Simulation summary

We ran HSE06 on r²SCAN geometries on a Ga atom (bonded to 4 O; 3.51 Å from the defect) at an O vacancy (charge 0; the missing O was bonded to 1 In and 2 Ga; nearest metals Ga at 1.4 Å, In at 1.7 Å, Ga at 2.6 Å, Ga at 3.5 Å and Ga at 3.5 Å) in amorphous In-Ga oxide (In:Ga = 1:5) (remark: such values missed their lab check; a learned potential made the glass; includes a lasting rearrangement of the glass) and found that its quadrupole interaction constant C_Q of the ⁷¹Ga nucleus is 17.5 MHz.

We ran r²SCAN on Nb at the Σ3 (112)[1-10] symmetric tilt grain boundary in fcc Rh (substituting for Rh 3.6 Å from the boundary plane, one solute atom per 0.71 nm²) (remark: this method missed its lab check) and found that its solute segregation energy, referenced to a substitutional site in bulk Rh (negative values favour segregation) is 0.10 eV.

We ran HSE06 on r²SCAN geometries on an O atom (of a hydroxyl; neighbours Ga at 1.85 Å (which has 4 O), Ga at 2.09 Å (5 O); H at 0.987 Å; 0.99 Å from the defect) at interstitial H (charge +1; as a hydroxyl; nearest metals Ga at 2.3 Å, Ga at 2.4 Å, Ga at 2.6 Å, Zn at 2.6 Å and Zn at 3.0 Å) in amorphous Ga-Zn oxide (Ga:Zn = 2:1) (remark: such values missed their lab check; a learned potential made the glass) and found that its nuclear quadrupole coupling constant C_Q of ¹⁷O is 6.39 MHz and its asymmetry parameter η of the electric field gradient tensor is 0.32.

When a Si atom (bonded to 4 O at 1.59 to 1.65 Å; 2.5 Å from the defect's centre; 2.6 Å into the amorphous SiO2 from the interface) at interstitial O (charge 0; 1.6 Å into the amorphous SiO2 from the interface) in a stack of SiO₂ on InGaZnO₄ (both amorphous) is calculated with HSE06 ΔSCF (remark: atoms' shifts narrowly missed their lab check; one small model of the interface; the frozen core made Si's shifts 12% too large in test molecules), the ΔEB(Si 2p) referenced to the average line position inside the a-SiO₂ layer without the defect is 0.17 eV.

We ran r²SCAN on HSE06 geometries on a niobium–tin defect pair (Nb_Hf–Sn_Hf) in monoclinic HfO₂ (charge -2, spin 1/2, about C1 symmetry, nucleus: Nb with 7 O at 1.95 to 2.28 Å, part of the defect and with the most spin) (remark: not checked against measurements) and found that its ⁹³Nb quadrupole coupling constant e²Qq/h is -97.8 MHz.

When polar orthorhombic (Pca21) Hf0.25Zr0.75O2 with Ca on 3.12% of the cation sites and compensating vacancies on 1.56% of the O sites (stress-free, one quasi-random Zr24Hf7CaO63 cell, uniform polarization reversal with oxygen crossing the cation planes, through Pbcm) is calculated with HSE06 on r²SCAN+rVV10 geometries (remark: not checked against measurements), the barrier height for polarization switching is 169.9 meV per formula unit.

When a C atom (in a molecule with no bond to the surface; bonded to O and 3 C; C-O 1.42 Å, C-C 1.53 Å) of intact adsorbed Hf(OtBu)4 on β-Si₃N₄(0001) (6.0 NH₂/nm², 6.0 NH/nm²) (at a coverage of 0.67/nm²) is calculated with r²SCAN ΔSCF on r²SCAN+rVV10 geometries (remark: its lab check passed, but had no case like this), the C 1s binding energy (referenced to the vacuum level of the adsorbate-free surface, calibrated to one measured line) is 291.68 eV.

When a recoiling B atom in BN (hexagonal BN structure, bonded to 3 N, 192-atom cell at 0 K, at r2SCAN+rVV10's lattice, kicked about 3° off [10-10], 59° from pointing at a bonded neighbour, on a line that passes 0.1 Å from the N atom 2.9 Å ahead, one trajectory after a recoil of 67.5 eV) is calculated with r²SCAN molecular dynamics, the ΔE_pot at 23.33 fs (relative to the pristine crystal) is 45.69 eV, the ΔE_pot at 35.21 fs (relative to the pristine crystal) is 46.42 eV, the ΔE_pot at 50.65 fs (relative to the pristine crystal) is 36.71 eV, the ΔE_pot at 77.15 fs (relative to the pristine crystal) is 33.88 eV, the ΔE_pot at 115.13 fs (relative to the pristine crystal) is 29.46 eV and the ΔE_pot at 171.07 fs (relative to the pristine crystal) is 26.38 eV.

When gaseous NiCp(OH) (name: (cyclopentadienyl)(hydroxo)nickel) is calculated with CCSD(T)//ωB97X-D3(BJ) (remark: not checked against measurements), the vertical IE is 8.36 eV, the adiabatic ionization potential is 8.03 eV, the electron affinity (vertical) is 0.84 eV, the electron affinity (adiabatic) is 1.08 eV and the vertical detachment energy of the anion is 1.89 eV.

When the decomposition of surface-bound CH₂CNHCH to surface-bound CH₂CNHC and hydrogen adatom on Ni(111) is calculated with RPBE//rev-vdW-DF2 (remark: not checked against measurements), the ΔE_rxn (species adsorbed separately) is 0.16 eV.

We ran r²SCAN on Ti substituting for Al at the coincidence interface of RuAl(110) with Ta-terminated WC-type TaN(0001) (most stable site, one solute atom per 1.51 nm², matched at 6:10 surface cells, rotated by 24.7°, TaN strained by 1.6% and -0.5%) (remark: an idealized interface, with no sites tried inside the TaN) and found that its distance from the Ti solute to the nearest Ru atom is 2.57 angstrom, its distance from the Ti solute to the nearest Al atom is 2.88 angstrom, its Ti solute charge from Bader analysis is 1.48 e and its V_Voronoi of the Ti solute is 14.0 Å³.

When an interstitial ruthenium atom in α-Al₂O₃ in R3̄c, no. 167 (charge -1, spin 1/2, about C1 symmetry, nucleus: Al with 4 O at 1.78 to 2.00 Å and 1 Ru at 2.28 Å, 2.28 Å from the atom with the most spin) is calculated with PBEsol on HSE06 geometries (remark: this charge is never the stable one), the e²qQ/h of ²⁷Al is -10.3 MHz and the spin-up minus spin-down electron count in the atom's Voronoi cell is -0.006 electrons.

We ran HSE on an aluminum–gallium defect pair (Al_Sn–Ga_Sn) in rutile SnO₂ (charge -1, spin 1/2, about Cs symmetry, nucleus: Sn with 6 O at 2.05 to 2.09 Å, 4.79 Å from the atom with the most spin, mean of 2 alike) (remark: the isotropic part lacks core polarization) and found that its isotropic component of the tin-119 hyperfine tensor is 9.20 MHz and its axial component b of the tin-119 hyperfine tensor (A∥ = A_iso + 2b) is -0.77 MHz.

We ran PBEsol ΔSCF on HSE06 geometries on a Zn atom (bonded to 1 N at 1.90 Å and 3 O at 1.96 to 2.18 Å; bonded to the added N; 0.1 Å into the amorphous Al2O3 from the interface) at an O vacancy with 2 N in place of 2 O beside it (charge 0; 0.7 Å into the amorphous Al2O3 from the interface) in a stack of Al₂O₃ on InGaZn₄O₇ (both amorphous) (remark: atoms' shifts narrowly missed their lab check; one small model of the interface; includes a wider rearrangement of the stack; atoms move off their sites) and found that its Zn 2p core-level shift (CLS) referenced to the same atom in the defect-free cell is 0.21 eV, its initial-state part of the defect-induced Zn 2p BE shift (same atom, with vs. without the defect) is 0.59 eV and its Zn 2p chemical shift due to final-state effects, relative to the same atom in the defect-free system is -0.38 eV.

When a chlorine–lithium defect pair (Cl_O–Li_Ga) in β-Ga₂O₃ (charge +1, spin 1, on the Ga site with 4 O at a mean 1.84 Å and the O site with 3 Ga at a mean 1.91 Å, about Cs symmetry, nucleus: Cl with 1 Li at 2.24 Å and 2 Ga at 2.35 Å, part of the defect, 3.01 Å from the atom with the most spin) is calculated with r²SCAN on HSE06 geometries, the quadrupolar coupling constant CQ of chlorine-35 is 15.3 MHz and the spin-up minus spin-down electron count in the atom's Voronoi cell is 0.026 electrons.

When tantalum substituting for magnesium in ordered Mg₀.₁₂₅Zn₀.₈₇₅Se in F4̄3m, no. 216 (chemically ordered alloy) is calculated with DD-RSH-CAM, the shortest Ta–Se separation, defect charge +3 is 2.39 angstrom, the Ta displacement from the ideal lattice site, charge state +3 is 0.02 angstrom, the shortest Ta–Se separation, defect charge +2 is 2.47 angstrom, the Ta displacement from the ideal lattice site, charge state +2 is 0.02 angstrom, the shortest Ta–Se separation, defect charge +1 is 2.52 angstrom and the Ta displacement from the ideal lattice site, charge state +1 is 0.01 angstrom.

When an antimony–tellurium defect pair (Sb_Si–Te_Si) in diamond cubic Si (charge 0, spin 1/2, about C3v symmetry, nucleus: Si with 4 Si at 2.36 Å, 4.46 Å from the atom with the most spin, mean of 3 alike) is calculated with r²SCAN on HSE06 geometries (remark: the cell is far too small for this state), the spin-up minus spin-down electron count in the atom's Voronoi cell is 0.002 electrons.

When an Al/Cu-terminated η2-CuAl(001) slab (axes b < c < a) with adsorbed atomic Si (1.23 nm² of surface per periodic cell) is calculated with RPBE//rev-vdW-DF2 (remark: not checked against measurements; lies above a mixture of thinner and denser layers in rev-vdW-DF2), the mean reaction energy per adsorbate for forming the adlayer from SiH₄(g) and H₂(g), at 8.1 nm⁻² is 0.15 eV.

We ran binary-encounter-Bethe (BEB) theory on G0W0 levels//ωB97X-D3(BJ) on gaseous AsH (name: arsenic monohydride) (remark: not checked against measurements) and found that its Maxwellian electron-impact ionization rate coefficient at Te = 2 eV is 2.7e-16 m³/s, its Maxwellian electron-impact ionization rate coefficient at Te = 3 eV is 1.9e-15 m³/s, its Maxwellian electron-impact ionization rate coefficient at Te = 5 eV is 1e-14 m³/s and its Maxwellian electron-impact ionization rate coefficient at Te = 10 eV is 4.4e-14 m³/s.

We ran r²SCAN + harmonic transition-state theory on iodine interstitial migration in TiSi in Pnma, no. 62 (kick-out configuration with I in place of Si at the energy minimum, transport along the fastest axis [100], 1 bar I2 atmosphere, hypothetical dilute solution with no compound forming) (remark: not checked against measurements; the lowest interstitial has a host atom off its site, which may take a high barrier to reach; in the undisturbed crystal it would dissolve less, bind to vacancies much more strongly and perhaps move faster; the small cell strains the interstitial, raising its energy; the small cell strains the saddle, raising its energy; one saddle of the network is mostly a move of host atoms, with an assumed prefactor) and found that its log₁₀[Φ/(atoms m⁻¹ s⁻¹)] at 100 °C is -123.0, its log₁₀[Φ/(atoms m⁻¹ s⁻¹)] at 400 °C is -60.4 and its log₁₀[Φ/(atoms m⁻¹ s⁻¹)] at 800 °C is -31.4.

We ran LAK on r²SCAN geometries on an O atom (of a hydroxyl; neighbours Zn at 1.92 Å (which has 4 O), In at 2.14 Å (4 O); H at 0.984 Å; 0.98 Å from the defect) at interstitial H (charge -1; as a hydroxyl; nearest metals Zn at 2.4 Å, Zn at 2.4 Å, In at 2.6 Å, In at 2.7 Å and Zn at 2.7 Å) in a-In-Zn-O (cation ratio In:Zn = 1:2) (remark: such values missed their lab check; a learned potential made the glass; it may ionize in a larger cell; metals trap two of the electrons, and in HSE06 such forms are almost never as stable as charge +1; includes a lasting rearrangement of the glass; the sign means little, as η is near 1) and found that its nuclear quadrupole coupling constant C_Q of ¹⁷O is -5.56 MHz and its asymmetry parameter η of the electric field gradient tensor is 0.76.

When the aqueous cleavage of the Nb-N bond of NbO(OH)2-NHNbO(OH)2 (a cluster model of the oxidised surface of a nitride of Nb) by F⁻ (3 further explicit waters, etchant at 1 mol/L, a path on which the metal first binds the new group) is calculated with ωB97M-V/C-PCM//B3LYP-D4 (remark: this method missed its lab check; the metal has fewer neighbors than in many solids, so may react far more easily than its film; the metal may hold too few waters; ωB97M-V's barriers on metals are below measured ones; forms with a further bridge, which can be much lower, were left out), the Gibbs energy of activation at 25 °C taken as the largest increase from the reactants or any preceding minimum is 16.1 kJ/mol and the log10(k_Eyring/s⁻¹) per bond at 25 °C with 1 mol/L etchant is 10.0.

We ran r²SCAN+rVV10 on the band of the O-H stretch of hydrogen-bonded OH bonded to Hf and In (one mode per cell) at the reacting site before the step O-H* + O-HfCl3* → (O)2HfCl2* + HCl (earlier: HfCl4 binds at O-H and loses Cl as HCl) on amorphous InGaZnO4 with 6.9 OH per nm² (1.2 nm² cell) (remark: such values missed their lab check in r2SCAN+rVV10; one small patch, and a learned potential made the glass; rough for a hydrogen-bonded group) and found that its band position with Morse anharmonic correction is 2678 cm^-1.

We ran transition-state theory on PBEsol with r²SCAN+rVV10's prefactor on an isolated Ag adatom on Ir(111) under 3% biaxial tensile strain (remark: not checked against measurements; only a scale, as the barrier is under 3 kT) and found that its single-path hopping rate in the most favorable direction at 250 °C is 8e+10 s⁻¹ and its single-path hopping rate in the most favorable direction at 400 °C is 1.5e+11 s⁻¹.